compound; space group; system; method; remark; result
monoclinic HfO2; P21/c; interstitial Ta, net spin 0 μB at charge +1 and 1 μB at charge 0; r2SCAN; "the host also self-traps holes; such values missed their lab check"; emission width at 0 K (hole capture at charge 0) 0.38 eV
InGaZnO4 quenched into the amorphous state at 270 K ps⁻¹; -; "O atom (bonded to 1 In, 1 Ga and 1 Zn; 2.77 Å from the defect) at an O vacancy holding one H (charge -1; as H on metal; the missing O was bonded to 2 In, 1 Ga and 1 Zn; nearest metals Zn at 1.8 Å, In at 1.8 Å, Ga at 1.9 Å, In at 2.7 Å and Ga at 3.3 Å)"; LAK on r²SCAN geometries; "such values missed their lab check; a learned potential made the glass; it may ionize in a larger cell; metals trap two of the electrons, and in HSE06 such forms are almost never as stable as charge +1; includes a lasting rearrangement of the glass"; quadrupole coupling C_Q of ¹⁷O 4.98 MHz
clean (0001) surface of ruthenium; -; "reaction C4H9S* + H2O → BuSH + OH* at a full inhibitor layer of butanethiol (bound by BuSH → C4H9S* + ½ H2; 5.7 per nm²), 1.57 nm² supercell, gas pressure 10 Pa"; transition-state theory on optB88-vdW//r²SCAN+rVV10; r2SCAN+rVV10 missed its lab check on layers' densities and losses; "Arrhenius activation energy of desorption of the gaseous product (250 °C) 1.20 eV; log10 of the rate constant of desorption of the gaseous product in s⁻¹ (250 °C) 7.8"
SiO2 glass of ordinary density modelled by the bond-switching method; -; one He atom; r²SCAN+rVV10; the glass is a bond-switching model; "solution energy at the lowest site (from the free gas, negative if bound, median over 5 cells) -0.04 eV; solution energy at the lowest site with zero-point energy (from the free gas, negative if bound, median over 5 cells) -0.03 eV"
BF3 adsorbed on the Mo (110) facet; -; -; rev-vdW-DF2; -; "zero-point energy change on adsorption -0.02 eV; net Bader charge on the adsorbate -0.82 e; work function change on adsorption (one adsorbate per 1.12 nm²) 0.18 eV; highest harmonic wavenumber of the adsorbate 1022 cm-1"
amorphous Si3N4 with surface densities of 4.3 NH2 and 4.3 NH per nm²; -; "reaction N-H* + MoO2Cl2 → N-MoO2Cl* + HCl at a full inhibitor layer of CF3C2H4SH (bound by CF3C2H4SH + NH2* → C3H4SF3* + NH3; 3.4 per nm²), less one molecule per cell,, surface cell area 1.16 nm²"; r²SCAN+rVV10; "one patch of a glass that a learned potential made; the reference layer relaxed to a lower form; the slab has a lower form"; "reacting Mo-N distance at the transition state (shorter of two) 2.15 Å; reacting Mo-N distance at the transition state (longer of two) 2.17 Å; reacting N-H distance at the transition state 1.36 Å; reacting Mo-Cl distance at the transition state 3.90 Å; reacting H-Cl distance at the transition state 1.53 Å"
diamond cubic Si; Fd-3m; defect pair of substitutional platinum and substitutional arsenic, charge -1, spin 1, about C3v symmetry, nucleus: Pt with 3 Si at 2.31 Å and 1 As at 2.42 Å, part of the defect and with the most spin; DD-PBE0 on HSE06 geometries; "transition-metal guests' couplings missed their lab check; the ground state is unsure; sensitive to the k-mesh; much of the isotropic part may be the PAW potential's error; the orbital term is left out, and may be large"; isotropic ¹⁹⁵Pt hyperfine coupling a -227 MHz
rock salt GaN; -; cell relaxed to zero stress; LDA; the same calculation in HSE06 missed its lab check; calculated band gap 0.71 eV